{"formula": "(111)-oriented L12 Ni3Fe surface", "case": "8.2 Å slab", "xc": "DFT (PBE)", "mean distance to the nearest neighbour [Å]": 2.451, "distance between the film's outermost nuclei [Å]": 6.077, "shortest distance between two atoms [Å]": 2.431}
{"formula": "CsRb3Cl4", "sg": "Im-3m", "xc": "MACE-MPA-0 (machine-learned potential)", "transverse speed of sound in a polycrystal [km/s]": 1.665, "elastic Debye temperature [K]": 171.0}
{"formula": "tetragonal Au-Cu-Al compound AuCuAl4", "sg": "I422", "case": "neutral Cu-on-Au antisite defect (Cu(Au)), vs. pure elements, 24 atoms/cell", "xc": "DFT (PBEsol)", "formation energy [eV]": 0.27}
{"formula": "Cu3Au-type PtNi3", "xc": "MACE-MPA-0 (machine-learned potential)", "formation energy [eV per atom]": -0.06}